Computed values

| Crystal | Case | Theory | Remark | Result |
|---|---|---|---|---|
| amorphous SiO<sub>2</sub> with 4.1×10¹⁴ OH/cm² | reaction [C2H5O]* + MoCl5 → Cl* + [C2H5O]MoCl4 at a full inhibitor layer of ethanol (bound by EtOH + OH* → C2H5O* + H2O; 3.4 per nm²), 1.45 nm² surface unit cell, gas-phase pressure of 10 Pa | transition-state theory on optB88-vdW//r2SCAN+rVV10 | not checked against measurements; one patch of a glass that a learned potential made; the slab has a lower form; with estimated vibrations | Arrhenius activation energy E<sub>a</sub> with the adsorbed state as initial state, T = 400 °C 1.05 eV; log10[k(400 °C)/s⁻¹] for the adsorbed precursor state reacting 3.3; base-10 logarithm of the reverse rate coefficient in s⁻¹ at 400 °C 4.2; log10 k<sub>des</sub> (k<sub>des</sub> in s⁻¹) for the gaseous product at 400 °C 13.0; log10 of the reactive uptake coefficient at 400 °C -8.0 |
| amorphous Al2O3 with 7.2 OH per nm² | reaction [C6H6N]* + Ru(EtCp)2 → EtCp* + [C6H6N]Ru(EtCp) (Ru(EtCp)2 = bis(ethylcyclopentadienyl)ruthenium) at a full inhibitor layer of aniline (bound by aniline + OH* → C6H6N* + H2O; 4.5 per nm²), 1.11 nm² cell, gas at 10 Pa | transition-state theory on optB88-vdW//r2SCAN+rVV10 | not checked against measurements; a surface atom is drawn up, over an unknown barrier; an inhibitor lifts off the surface, over an unknown barrier; from a constrained structure, not a true saddle; one patch of a glass that a learned potential made; the slab has a lower form; with estimated vibrations | Arrhenius activation energy E<sub>a</sub> with the adsorbed state as initial state, T = 250 °C 5.73 eV; log10[k(250 °C)/s⁻¹] for the adsorbed precursor state reacting -43.3; log10 of the reactive uptake coefficient at 250 °C -54.2 |